orthorhombic N$_{2}$ScTi$_{2}$ (space group Immm, No. 71) by anisotropic Eliashberg theory in r²SCAN → r2SCAN superconducting critical temperature from the anisotropic Eliashberg equations 4.9 K
Ti4TaC4 (space group I4/m) by anisotropic Eliashberg theory in r²SCAN → r2SCAN superconducting critical temperature from the anisotropic Eliashberg equations 1.8 K
monoclinic BN$_{2}$Zr$_{4}$ (space group C2/m, No. 12) by anisotropic Eliashberg theory in r²SCAN → r2SCAN superconducting critical temperature from the anisotropic Eliashberg equations 1.0 K
C40 TiSi2 (space group P6222) by anisotropic Eliashberg theory in r²SCAN → r2SCAN superconducting critical temperature from the anisotropic Eliashberg equations 0.1 K
tetragonal N$_{5}$Sc$_{4}$Zr (space group I4/m, No. 87) by anisotropic Eliashberg theory in r²SCAN → r2SCAN superconducting critical temperature from the anisotropic Eliashberg equations 0.0 K
AlB2-type B$_{2}$Hf by anisotropic Eliashberg theory in r²SCAN → r2SCAN superconducting critical temperature from the anisotropic Eliashberg equations 0.0 K
orthorhombic Ta$_{13}$W$_{3}$ (space group Amm2, No. 38) by anisotropic Eliashberg theory in r²SCAN → r2SCAN superconducting critical temperature from the anisotropic Eliashberg equations 5.0 K
monoclinic N$_{5}$Sc$_{6}$ (space group C2/m, No. 12) by anisotropic Eliashberg theory in r²SCAN → r2SCAN superconducting critical temperature from the anisotropic Eliashberg equations 0.0 K
hexagonal Pr3PdPt2Al3 intermetallic (space group P-62m) by anisotropic Eliashberg theory in r²SCAN → r2SCAN superconducting critical temperature from the anisotropic Eliashberg equations 1.4 K
orthorhombic AlRu$_{3}$Si$_{2}$ (space group Pmma, No. 51) by anisotropic Eliashberg theory in r²SCAN → r2SCAN superconducting critical temperature from the anisotropic Eliashberg equations 0.0 K
orthorhombic Ag$_{3}$Ga$_{8}$Na$_{3}$ (space group Immm, No. 71) by anisotropic Eliashberg theory in r²SCAN → r2SCAN superconducting critical temperature from the anisotropic Eliashberg equations 1.0 K
hexagonal BaIn$_{5}$ (space group P6/mmm, No. 191) by anisotropic Eliashberg theory in r²SCAN → r2SCAN superconducting critical temperature from the anisotropic Eliashberg equations 4.9 K
Sc6AsSe5 (space group C2/m) by anisotropic Eliashberg theory in r²SCAN → r2SCAN superconducting critical temperature from the anisotropic Eliashberg equations 0.5 K
Ho2Sc3Se6 (space group C2/m) by anisotropic Eliashberg theory in r²SCAN → r2SCAN superconducting critical temperature from the anisotropic Eliashberg equations 0.3 K
D03 AlCu$_{3}$ by anisotropic Eliashberg theory in r²SCAN → r2SCAN superconducting critical temperature from the anisotropic Eliashberg equations 0.0 K
orthorhombic holmium nickel germanide (HoNiGe3) (space group Cmmm) by anisotropic Eliashberg theory in r²SCAN → r2SCAN superconducting critical temperature from the anisotropic Eliashberg equations 0.9 K
cubic Ga$_{2}$NTi$_{3}$ (space group P4$_{1}$32, No. 213) by anisotropic Eliashberg theory in r²SCAN → r2SCAN superconducting critical temperature from the anisotropic Eliashberg equations 0.5 K
orthorhombic In$_{2}$Pr$_{3}$Sn$_{3}$ (space group Cmcm, No. 63) by anisotropic Eliashberg theory in r²SCAN → r2SCAN superconducting critical temperature from the anisotropic Eliashberg equations 0.0 K
orthorhombic Ho$_{3}$S$_{4}$ (space group Cmmm, No. 65) by anisotropic Eliashberg theory in r²SCAN → r2SCAN superconducting critical temperature from the anisotropic Eliashberg equations 0.1 K
cubic MoZn$_{7}$ (space group Fm-3m, No. 225) by anisotropic Eliashberg theory in r²SCAN → r2SCAN superconducting critical temperature from the anisotropic Eliashberg equations 0.0 K
monoclinic Nb$_{2}$O$_{3}$ (space group C2/c, No. 15) by anisotropic Eliashberg theory in r²SCAN → r2SCAN superconducting critical temperature from the anisotropic Eliashberg equations 0.0 K
cubic Au$_{2}$InSc (space group Fm-3m, No. 225) by anisotropic Eliashberg theory in r²SCAN → r2SCAN superconducting critical temperature from the anisotropic Eliashberg equations 1.6 K [measured: Au2InSc (CsCl type, Pm-3m): superconducting temperature = 3.02 K]
orthorhombic Al$_{3}$Au$_{8}$La$_{3}$ (space group Immm, No. 71) by anisotropic Eliashberg theory in r²SCAN → r2SCAN superconducting critical temperature from the anisotropic Eliashberg equations 0.9 K
Nd2BC (space group C2/m) by anisotropic Eliashberg theory in r²SCAN → r2SCAN superconducting critical temperature from the anisotropic Eliashberg equations 1.4 K
orthorhombic Cu$_{4}$SSe$_{5}$ (space group Pmmn, No. 59) by anisotropic Eliashberg theory in r²SCAN → r2SCAN superconducting critical temperature from the anisotropic Eliashberg equations 3.2 K
monoclinic As$_{3}$S$_{4}$Y$_{8}$ (space group C2/m, No. 12) by anisotropic Eliashberg theory in r²SCAN → r2SCAN superconducting critical temperature from the anisotropic Eliashberg equations 0.0 K
tetragonal CIn$_{2}$Pd$_{2}$Rh$_{4}$ (space group P4/mmm, No. 123) by anisotropic Eliashberg theory in r²SCAN → r2SCAN superconducting critical temperature from the anisotropic Eliashberg equations 0.4 K
monoclinic AuBPd$_{4}$ (space group C2/m, No. 12) by anisotropic Eliashberg theory in r²SCAN → r2SCAN superconducting critical temperature from the anisotropic Eliashberg equations 0.0 K
Ho3IrB7 (space group Cmcm) by anisotropic Eliashberg theory in r²SCAN → r2SCAN superconducting critical temperature from the anisotropic Eliashberg equations 0.0 K
orthorhombic OTi$_{4}$ (space group Pmmm, No. 47) by anisotropic Eliashberg theory in r²SCAN → r2SCAN superconducting critical temperature from the anisotropic Eliashberg equations 0.4 K
tetragonal N$_{5}$Ti$_{4}$ (space group I4/m, No. 87) by anisotropic Eliashberg theory in r²SCAN → r2SCAN superconducting critical temperature from the anisotropic Eliashberg equations 15.7 K